[r2SCAN] ZnAl₂S₄ (zinc thioaluminate) in I4̄, (100) surface: surface energy = 0.69 J/m^2
[r2SCAN] Cs10MoAs14O2S2I2 in P1, (1-10) surface (remark: perhaps lowered by a distortion): surface energy = 0.11 J/m^2
[r²SCAN+U] FeSiP₃O₁₁(112̄0) surface in R3̄c: surface energy = 1.16 J/m^2
[r²SCAN+rVV10] CoBr2 in Pnnm, (121) surface: surface energy = 0.30 J/m^2
[r2SCAN] TcTe₂O₆(001) surface in I4cm: surface energy = 0.62 J/m^2
[r²SCAN+U] La₂CuNiO₅(110) surface in P2/c: surface energy = 0.95 J/m^2
[r2SCAN] Ba₄Bi₂Te(001) surface in I4̄2d (remark: may be polar): surface energy = 0.52 J/m^2
[r2SCAN] RuO2 in Pbcn, (110) surface: surface energy = 1.36 J/m^2